## bare TiSi2 (C54) (001), reaction MoO2Cl2 → MoO2Cl* + Cl* at a full inhibitor layer of acetic acid (bound by AcOH → C2H3O2* + H*; 3.2 per nm²), less one molecule per cell,, 1.57 nm² of surface per supercell
r²SCAN+rVV10 results
remark: the slab has a lower form
reacting Mo···Cl separation at the transition state: 2.97 Å
reacting Mo···Si separation at the transition state: 2.52 Å
reacting Cl···Si separation at the transition state: 2.78 Å

## the gas-phase dissociative electron attachment e⁻ + PF4 → PF3⁻ + F
ωB97M-V//ωB97X-D3(BJ) results
remark: not checked against measurements
E_th (thermochemical, 0 K): 2.66 eV

## gas-phase dissociation TiCpBr → TiCp + Br
B2GP-PLYP-D3(BJ)//ωB97X-D3(BJ) results
remark: not checked against measurements; a ground state's spin is unsure
dissociation energy at 0 K: 4.90 eV

## organosilicate glass (SiCOH) with CH2 as a quarter of its bridges (modelled as Si32C16O48H32), reaction Si-O + HBr → Si-Br + H-O of one molecule with one Si-O bond, at one 1.62 Å bond picked as typical, with the attacked Si bonded to 4 O, and the leaving O to 2 Si at an angle of 136° to the bond
r²SCAN on r²SCAN+rVV10 geometries results
remark: the same calculation in r2SCAN+rVV10 missed its lab check on reaction energies; the glass is a bond-switching model; the attacked bond doesn't fully break
ΔE_r with respect to the isolated gas molecule and the empty glass host (exothermic if < 0): 1.51 eV

## O at the Σ7 symmetric tilt grain boundary of bcc Mo with boundary plane (321) and tilt axis [-111], 1 solute atom per 0.93 nm²
DFT (r2SCAN) results
remark: not checked against measurements
segregation energy to the free surface from an interstitial site in bulk molybdenum, solute left where cleavage leaves it (negative if bound): -3.87 eV

## amorphous indium zinc oxide with an atomic In:Zn ratio of 1:2, Zn atom (bonded to 4 O; 2.40 Å from the defect) at interstitial H (charge -1; as a hydroxyl; nearest metals Zn at 2.4 Å, In at 2.4 Å, In at 2.8 Å, Zn at 3.0 Å and In at 3.0 Å)
DFT (r2SCAN) results
remark: not checked against measurements; a learned potential made the glass; it may ionize in a larger cell; metals trap two of the electrons, and in HSE06 such forms are almost never as stable as charge +1; without the cell's charged background, about 0.2 eV higher per unit of positive charge; with the core hole its sign may differ
initial-state zinc 1s core-electron binding energy minus its mean value in the film without defects: -0.03 eV
ΔE_B(Zn 1s, initial state) with respect to the same site in the defect-free cell: -0.08 eV

## InGaZnO4 quenched into the amorphous state at 270 K ps⁻¹, O atom (bonded to 2 In and 2 Zn at 1.90 to 2.23 Å), quenched, defect-free, sample ID 7
LAK on r²SCAN geometries results
remark: such values missed their lab check; a learned potential made the glass
¹⁷O quadrupolar coupling constant C_Q: 2.45 MHz

## a-In-Zn-O with an In:Zn atomic ratio of 1:1
DFT (r2SCAN) results
remark: a learned potential made the glass
O coordination number distribution, CN = 3: 17 %
O coordination number distribution, CN = 4: 81 %
O coordination number distribution, CN = 5: 2 %

## adsorbate-free 2×1-reconstructed Si(001) surface in a 4-dimer simulation cell, reaction Ge2H6(g) → GeH3* + GeH3* (dissociative adsorption; the two halves go to facing atoms of two dimer rows) at whichever two nearby dimer atoms give the lowest path (bare Si and bare Si), slab model with a 1.18 nm² lateral cell
rev-vdW-DF2//r²SCAN+rVV10 results
remark: not checked against measurements
adsorption energy before reaction (negative if bound): -0.67 eV
energy of reaction from isolated reactants to product, at the best site identified: -2.37 eV

## 2H-WS2 (P63/mmc), interstitial Ti
hybrid DFT (HSE06) results
r_min(Ti–S), charge state q = +2: 2.49 Å
r_min(Ti–S), charge state q = +1: 2.48 Å
r_min(Ti–S), charge state q = 0: 2.47 Å

## monoclinic HfO2(001) with a bridging hydroxyl coverage of 7.6 OH/nm², reaction O-H* + HfCl4 → O-HfCl3* + HCl (first ligand exchange), slab model with a 1.06 nm² lateral cell
r²SCAN+rVV10 results
remark: this method missed its lab check on barriers; a higher saddle may lie on the way; a lower path may exist; the saddle covers only a later part of the step
activation energy from the adsorbed state: 1.41 eV
saddle-point energy relative to the separated reactants: -1.44 eV
reverse barrier from the adsorbed products: 0.63 eV

## reaction CH2N(C)CHC* → CH2NC* + CHC* on Ni-terminated δ-Ni2Si(100) (axes b < a < c)
rev-vdW-DF2 results
breaking C-N bond distance at the TS: 1.98 Å
rigid-slab imaginary frequency at the first-order saddle point, given as a positive number: 342 cm-1
net adsorbate charge at the transition state from Bader analysis: -2.44 e
zero-point energy correction to the forward activation energy: -0.10 eV

## a-InGaZnO (In:Ga:Zn = 2:1:2), O atom (bonded to 2 In and 2 Zn; 3.70 Å from the defect) at interstitial H (charge -1; as a hydroxyl; nearest metals Ga at 2.5 Å, Ga at 2.6 Å, Zn at 2.7 Å, Zn at 2.7 Å and Zn at 3.0 Å)
LAK on r²SCAN geometries results
remark: such values missed their lab check; a learned potential made the glass; it may ionize in a larger cell; metals trap two of the electrons, and in HSE06 such forms are almost never as stable as charge +1; includes a lasting rearrangement of the glass
¹⁷O quadrupolar coupling constant C_Q: -1.67 MHz

## YIrGe2 (Immm), r2SCAN structure, axes a < b < c
PBEsol + Boltzmann transport with a constant mean free path results
remark: the same calculation in r2SCAN missed its lab check; so anisotropic that a polycrystal's value can lie far from the mean
295 K Hall concentration (unsigned, from the mean Hall coefficient): 1.27 ×10²² cm⁻³
μ_H(295 K) per nm of mean free path: 1.94 cm2/V·s

## zinc-blende GeSi (F-43m), Pb on Ge's site, ordered model, neutral
HSE06 (partly with r²SCAN force constants) + T-matrix and Boltzmann transport results
remark: the same calculation in r2SCAN missed its lab check; the real, disordered material conducts heat much less well
defect density threshold for 10% suppression of κ_ph at T = 300 K: 9e+17 cm⁻³
defect density threshold for 50% suppression of κ_ph at T = 300 K: 3.3e+19 cm⁻³

## reaction Ta(N(CH3)2)N* → TaN* + N(CH3)2* on N-terminated ε-TaN(10-11)
harmonic transition-state theory on optB88-vdW//rev-vdW-DF2 results
remark: the same calculation in rev-vdW-DF2 missed its lab check on barriers
base-10 logarithm of the forward reaction rate constant in s⁻¹ at 200 °C: 5.5
base-10 logarithm of the forward reaction rate constant in s⁻¹ at 300 °C: 6.7
base-10 logarithm of the forward reaction rate constant in s⁻¹ at 400 °C: 7.5
300 °C reverse rate constant per site at unit coverages, log10(k/s⁻¹): 7.7

## amorphous Al2O3 with 7.2 OH per nm², reaction [C6H6N]* + HfCl4 → Cl* + [C6H6N]HfCl3 at a full inhibitor layer of aniline (bound by aniline + OH* → C6H6N* + H2O; 4.5 per nm²), 1.11 nm² cell
rev-vdW-DF2//r²SCAN+rVV10 results
remark: not checked against measurements; from a constrained structure, not a true saddle; one patch of a glass that a learned potential made; the constraint may raise the top; the slab has a lower form; the true top may be higher
E_TS − E(separated reactants): 2.03 eV
activation barrier from the adsorbed state: 2.33 eV

## gas-phase reaction RhCp(chd) + H2 → RhH(chd) + CpH, chd: 1,3-cyclohexadiene
r²SCAN-D4//PBE0-D3(BJ) results
remark: not checked against measurements; the saddle lies below the separated products; oxidative addition wasn't searched
single-step enthalpy of the transition state relative to separated reactants at 298 K: 148.0 kJ/mol

## B3 aluminum arsenide, Al-site C, charge state +1
DFT (PBEsol) results
distance between C and its 4 nearest As neighbours: 2.11 Å
C–As bond-stretching stiffness for each of the 4 As atoms closest to C: 4.3 eV/Å²

## gas-phase dissociative electron attachment e⁻ + Ga(Me-amd) → Ga + Me-amd⁻, Me-amd: N,N'-dimethylacetamidinato
CCSD(T)//ωB97X-D3(BJ) results
remark: not checked against measurements
E_th (thermochemical, 0 K): 1.95 eV

## a-InGaZnO (In:Ga:Zn = 3:1:1), O atom (bonded to 3 In and 1 Ga; 3.04 Å from the defect) at interstitial H (charge +1; as a hydroxyl; nearest metals In at 2.6 Å, In at 2.6 Å, In at 2.8 Å, In at 2.9 Å and In at 3.1 Å)
LAK on r²SCAN geometries results
remark: such values missed their lab check; a learned potential made the glass
¹⁷O quadrupolar coupling constant C_Q: 2.58 MHz

## bare Ru(0001) surface, tetrakis(dimethylamido)hafnium adsorbed on a full inhibitor layer of pivalic acid (bound by tBuCOOH → C5H9O2* + ½ H2; 3.8 per nm²), 1.57 nm² surface unit cell, gas-phase pressure of 10 Pa
transition-state theory on rev-vdW-DF2//r²SCAN+rVV10 results
remark: not checked against measurements; with estimated vibrations
log10(θ) at adsorption-desorption equilibrium for the intact molecule, 250 °C, reactions ignored: -10.6

## C (Fd-3m), under a constant hydrostatic pressure of 8 GPa, in tension along [100], other stresses relaxed, stress and strain counted from the hydrostatic state
DFT (r2SCAN) results
volume change at 15% tensile strain: 13.8 %
volume change at 17.5% tensile strain: 16.5 %
volume change at 20% tensile strain: 19.5 %
volume change at 22.5% tensile strain: 22.6 %
volume change at 25% tensile strain: 25.7 %
volume change at 27.5% tensile strain: 29.0 %

## gaseous SnH3(NHMe)⁻, doublet, anion of: trihydrido(methylamido)tin
ωB97X-D3(BJ) results
remark: the ion is at best metastable
smallest tin–hydrogen internuclear separation (central atom to ligand): 1.755 Å
largest Sn–H separation between centre and ligand: 1.860 Å
distance between the tin and nitrogen atoms: 2.232 Å
smallest H–Sn–H bond angle: 95 °
max. bond angle H-Sn-H: 104 °
smallest angle between Sn–H and Sn–N bonds at the same Sn atom: 91 °

## initially bare TiN(100), after replacing 2.8 N per nm² by O, removal of one surface atom as TiO2(g), 0.71 nm² cell
RPBE//r²SCAN+rVV10 results
remark: not checked against measurements; an upper bound
E_removal (easiest site found, any ligands from the surface): 8.16 eV

## pristine W(110), O atom (in C6H5CoO; bonded to C, and to W of the surface) of the adsorbed product of the step CoCp(CO)2 → Co(C5H5)(CO)* + CO*, areal coverage of 0.88 per square nanometer
PBEsol ΔSCF on r²SCAN+rVV10 geometries results
remark: its lab check passed, but had no case like this; the product may have lower forms
O 1s BE (vs. E_F, one-point calibration to experiment): 530.88 eV

## O vacancy near the interface of SiO2-on-Si(001) (structure model 3), interface 1, depth 5.6 Å into a-SiO2, 2 silicon neighbors
hybrid DFT (HSE06) results
remark: one site in one model
net spin magnetic moment in charge state +2: 0.00 μ_B
minimum silicon–silicon separation across the vacancy in the +2 charge state: 6.06 Å

## amorphous indium zinc oxide with an atomic In:Zn ratio of 2:1, In atom (bonded to 6 O; 3.87 Å from the defect) at an O vacancy holding one H (charge -1; as H on metal; the missing O was bonded to 3 In and 1 Zn; nearest metals Zn at 1.8 Å, In at 1.8 Å, In at 2.2 Å, Zn at 2.9 Å and In at 3.2 Å)
LAK on r²SCAN geometries results
remark: such values missed their lab check, which had only other elements; a learned potential made the glass; it may ionize in a larger cell; metals trap two of the electrons, and in HSE06 such forms are almost never as stable as charge +1
indium-115 quadrupolar coupling C_Q: 228 MHz

## gaseous Mo(NtBu)2(NMe2)2, name: bis(tert-butylimido)bis(dimethylamido)molybdenum
ωB97M-V//ωB97X-D3(BJ) results
Mo 4d character of the excess-electron orbital in the relaxed anion: 62 %
N 2p character of the excess-electron orbital in the relaxed anion: 23 %
RMS radius of the excess-electron orbital in the relaxed anion: 1.8 Å

## the gas-phase dissociative electron attachment e⁻ + SnH3(SMe) → SnH2(SMe)⁻ + H
CCSD(T)//ωB97X-D3(BJ) results
remark: not checked against measurements
E_th (thermochemical, 0 K): 0.81 eV

## gas-phase dissociative ionization e⁻ + nPrCOOH → CH3CH2CHC(O)OH⁺ (rearranged) + H + 2 e⁻, parent molecule: butyric acid
PBE0-D3(BJ)//ωB97X-D3(BJ) results
E_th (thermochemical, 0 K): 10.46 eV

## P42/nmc ZrO2 containing 12.5 cation% Y, 6.25 cation% Ce and compensating vacancies on 3.12% of O sites, fully relaxed Zr26Y4Ce2O62 supercell, one special quasi-random structure
DFT (LDA) results
pseudocubic lattice parameter, shortest axis: 5.086 Å
b_pc (a_pc ≤ b_pc ≤ c_pc): 5.101 Å
longest edge of the pseudocubic cell: 5.107 Å